monoclinic ZrO₂ (space group P2₁/c, #14), Ga at the Zr position (Ga_Zr), charge 0, spin 1/2, about C1 symmetry, nucleus: Zr with 7 O at 2.03 to 2.28 Å, 2.28 Å from the atom with the most spin by r2SCAN on HSE06 geometries (remark: a lower, rearranged state exists; the sign means little, as η is near 1) -> ⁹¹Zr quadrupole coupling constant CQ -25.2 MHz
initially bare anatase TiO2(001), after adsorbing 1.6 HF per nm², 1.28 nm² cell by rev-vdW-DF2//r2SCAN+rVV10 (remark: a rebuilt layer, which a real surface needn't reach; the starting surface has a lower form) -> shift of the vacuum level from the unmodified surface, relative to the potential deep in the slab 0.75 eV
In-Ga-O in the amorphous phase (In:Ga at. ratio 1:1), Ga atom (bonded to 4 O; 3.05 Å from the defect) at an O vacancy holding two H (charge +2; as one H on metal and a hydroxyl; the missing O was bonded to 3 Ga; nearest metals Ga at 1.9 Å, Ga at 2.0 Å, Ga at 2.4 Å, In at 3.3 Å and Ga at 3.3 Å) by DFT-r2SCAN (remark: not checked against measurements; a learned potential made the glass; without the cell's charged background, about 0.2 eV higher per unit of positive charge; with the core hole its sign may differ) -> Ga 1s XPS binding energy shift (initial-state approximation) referenced to the mean of all Ga sites in the defect-free film 0.52 eV, change in the atom's initial-state Ga 1s binding energy on introducing the defect 0.05 eV
2H-MoTe₂:Ti (P63/mmc, [Ti] = 5.4×10²⁰ cm⁻³, 4.17% of Mo sites), bulk layered crystal, periodic array of neutral dopants, at the undoped r2SCAN+rVV10 lattice, site symmetry mm2, no spin-orbit coupling by TASK on r2SCAN+rVV10 geometries (remark: not checked against measurements; another form is close in energy, and other methods may prefer it; other states lie between the host-like edges) -> computed energy gap change due to doping, between the band edges of host character -0.081 eV
AlN(10-10) with 1 ML NH₂ atop surface Al and 1 ML H atop surface N (one per site), band of the symmetric N-H stretch of weakly hydrogen-bonded NH2 bonded to Hf (one mode per cell) at the reacting site before the step N-H* + N-Hf(NH2)3* → (N)2Hf(NH2)2* + NH3 (earlier: HfCl4 binds at N-H and loses Cl as HCl, then NH3 replaces the grafted group's Cl with NH2, releasing HCl (three times)), 0.9 nm² cell by rev-vdW-DF2 -> vibrational frequency in the harmonic approximation 3349 cm^-1
gaseous Ir(SiH3), name: (silyl)iridium by G0W0@ωB97X-D3(BJ)//ωB97X-D3(BJ) (remark: not checked against measurements) -> binding energy of the occupied level numbered 7 from the HOMO, degenerate sets counted once 10.4 eV, binding energy of the occupied level numbered 8 from the HOMO, degenerate sets counted once 10.9 eV, binding energy of the occupied level numbered 9 from the HOMO, degenerate sets counted once 12.1 eV, binding energy of the occupied level numbered 10 from the HOMO, degenerate sets counted once 17.3 eV
Be-doped InAlP₂ (P-4m2, 3.12% of In sites substituted, 3.4×10²⁰ cm⁻³), ordered alloy, periodic array of neutral dopants, at the undoped r2SCAN lattice, no spin-orbit coupling by LAK on r2SCAN geometries (remark: not checked against measurements) -> Ω_cell × rms hole–dopant matrix element Mkk′ for k and k′ 0.48 Å⁻¹ apart at 0.17 eV from the band edge 53 eV Å³
B(C₂H₃O₂)(OH)₂(aq) + H₂O = B(C₂H₃O₂)(OH)₃⁻ + H⁺, ligand, in any protonation state: acetate by ωB97M-V/C-PCM//B3LYP-D4 with no outer waters and a literature proton hydration energy (remark: the same calculation in ωB97M-V/SMD missed its lab check) -> pKa (25 °C) 6.3